Q: What does GGA-PBEsol give for Ca3ScTi2O9 (space group P-3m1)?
A: The ΔH_f is -3.05 eV per atom.

Q: What does r²SCAN give for RbKSb2S4 (space group C2)?
A: The ΔH_f is -0.88 eV per atom.

Q: What does PET-MAD-S 1.6 (machine-learned potential) give for Ta2NbVW2Mo2 (space group Cmcm)?
A: The ΔH_f is -0.08 eV per atom.

Task: estimate the MS-B86bl result for YB2C (space group Pbam) (remark: doubtful: it includes the strain energy of another functional's geometry).
Answer: ΔH_f -0.58 eV per atom

Q: What does r2SCAN+SOC give for MgZrAg (space group P4/nmm) (remark: doubtful: it includes the strain energy of another functional's geometry)?
A: The ΔH_f is -0.14 eV per atom.

Q: What does SevenNet-0 (machine-learned potential) give for Zr4HfWPd2Si8 (space group Cm) (remark: doubtful: it relaxed to a cell whose proportions differ from the given one's by over 8%)?
A: The ΔH_f is -0.66 eV per atom.

Task: estimate the r²SCAN result for KAlTe2 (space group C2/c).
Answer: ΔH_f -0.95 eV per atom

Task: estimate the r²SCAN result for Zn3Cd2S4Se (space group P1).
Answer: ΔH_f -0.88 eV per atom

Task: estimate the optPBE-vdW result for YPd2ZnGa2 (space group P-3m1) (remark: doubtful: it includes the strain energy of another functional's geometry).
Answer: ΔH_f -0.65 eV per atom

Task: estimate the GGA-PBEsol result for Zn4SeSTe2 (space group I-4).
Answer: ΔH_f -0.55 eV per atom

Task: estimate the DFT-LDA result for MgZrNi2Bi2 (space group I-42d) (remark: doubtful: it includes the strain energy of another functional's geometry).
Answer: ΔH_f -0.42 eV per atom

Q: What does GGA-PBEsol give for SrCoNi2 (space group R-3m)?
A: The ΔH_f is 0.06 eV per atom.

Task: estimate the DFT-LDA result for SbSe2 (space group R-3m) (remark: doubtful: it relaxed to a cell whose proportions differ from the given one's by over 8%).
Answer: ΔH_f -0.13 eV per atom

Task: estimate the PET-OMat-S (machine-learned potential) result for Sr3CoC3N3 (space group P63/m).
Answer: ΔH_f -0.68 eV per atom

Task: estimate the DFT-LDA result for TiPtPdAu (space group I-4m2) (remark: doubtful: it includes the strain energy of another functional's geometry).
Answer: ΔH_f -0.67 eV per atom

Task: estimate the GGA-PBEsol result for Ra2CaWO6 (space group Fm-3m).
Answer: ΔH_f -2.87 eV per atom

Task: estimate the r2SCAN+D4+SOC result for AuCuIn2Te4 (space group I-4).
Answer: ΔH_f -0.30 eV per atom

Q: What does DFT-LDA give for Ca3Cu4Ga4 (space group I-43m) (remark: doubtful: it includes the strain energy of another functional's geometry)?
A: The ΔH_f is -0.35 eV per atom.

Task: estimate the HSE result for Sc3MoN4 (space group P2/c) (remark: doubtful: it includes the strain energy of another functional's geometry).
Answer: ΔH_f -1.66 eV per atom

Task: estimate the MACE-MPA-0 (machine-learned potential) result for BaH2O7Cl2 (space group C2/c).
Answer: ΔH_f -1.04 eV per atom
Experimentally, BaH2O7Cl2 (C2/c) has a formation enthalpy of -1066 kJ/mol, or -0.9207 eV/atom (298 K).

Q: What does vdW-DF-C09 give for Ba2CaMgPt4Ga4 (space group C2/m) (remark: doubtful: it includes the strain energy of another functional's geometry)?
A: The ΔH_f is -0.81 eV per atom.

Q: What does N12 give for InGaNAs (space group Pmc2_1) (remark: doubtful: it includes the strain energy of another functional's geometry)?
A: The ΔH_f is -0.06 eV per atom.

Q: What does HSE give for Cu2GeTe3 (space group Imm2) (remark: doubtful: it includes the strain energy of another functional's geometry)?
A: The ΔH_f is -0.19 eV per atom.
Measurements on Cu2GeTe3 (phase not stated) find a formation enthalpy of -92 kJ/mol (298 K, EMF).

Task: estimate the PET-OMat-S (machine-learned potential) result for a sheet of NbMoSe4 (space group C2/m) (1 layer) (remark: doubtful: it includes the strain energy of another functional's geometry).
Answer: ΔH_f -0.76 eV per atom

Q: What does DFT-LDA give for Sn3Si2 (space group Imma)?
A: The ΔH_f is 0.14 eV per atom.

Q: What does DFT-LDA give for Co11PbSi4 (space group Pm-3m)?
A: The ΔH_f is -0.10 eV per atom.

Q: What does AM05 give for W2NiIr3Co2 (space group Pm) (remark: doubtful: it includes the strain energy of another functional's geometry)?
A: The ΔH_f is -0.21 eV per atom.

Q: What does GGA-PBEsol give for IrAsTe (space group P2_13)?
A: The ΔH_f is -0.46 eV per atom.

Q: What does HSE give for Pd4Ge (space group Cmmm) (remark: doubtful: it includes the strain energy of another functional's geometry)?
A: The ΔH_f is -0.49 eV per atom.

Task: estimate the HSE result for Pd2Au3CuSn6 (space group C2/m) (remark: doubtful: it includes the strain energy of another functional's geometry).
Answer: ΔH_f -0.30 eV per atom

Q: What does GGA-PBEsol give for In2Al5GaB2P10 (space group Cm)?
A: The ΔH_f is -0.24 eV per atom.

Task: estimate the SCAN result for Ca3NbVO8 (space group Cm) (remark: doubtful: it includes the strain energy of another functional's geometry).
Answer: ΔH_f -3.09 eV per atom